First-principles data

Zr2Pt2S2Te5Se in Cm; r2SCAN meta-GGA; density of states N(E) averaged over approximately EF ± 0.4 eV: 0.234 states/eV per atom
C1 Hf4 N3 in Amm2; DFT (PBEsol); density of states N(E) averaged over approximately EF ± 0.2 eV: 0.685 states/eV per atom; Hill-averaged shear modulus GH: 118.7 GPa; VRH-averaged elastic modulus E: 305.9 GPa; Poisson's ratio (Voigt–Reuss–Hill average): 0.289; polycrystalline longitudinal elastic wave velocity vl: 5.485 km/s; polycrystalline shear wave velocity: 2.987 km/s
Al4 Cu1 Rh3 in P4/mmm; BLYP; density of states N(E) averaged over approximately EF ± 0.2 eV: 0.229 states/eV per atom
Al4 As1 Sb3 in Amm2; MS-PBEl; volume: 28.3 A^3/atom